Computed values

* wurtzite Al0.75Sc0.25N with Ga on 25% of the cation sites, stress-free, one quasi-random Al24Sc12Ga12N48 cell, single domain: LDA (remark: the same calculation in r2SCAN+rVV10 missed its lab check) piezo coefficient d33 13.8 pm/V, piezo coefficient d31 -5.4 pm/V, piezo coefficient d15 -3.4 pm/V, piezoelectric strain coefficient d33,f of a laterally clamped film, along c 8.21 pm/V
* Hf0.5Zr0.5O2:Lu (Pca2₁, 12.5% cation-site substitution, 3.12% of O sites vacant for charge balance), stress-free, one quasi-random Hf14Zr14Lu4O62 cell, single domain, axis 1 the long one and 3 along the polarization as counted from fluorite: LDA (remark: not checked against measurements; functionals disagree widely) piezo coefficient d33 -1.8 pm/V, piezoelectric strain coefficient d33,f of a laterally clamped film, along c -1.63 pm/V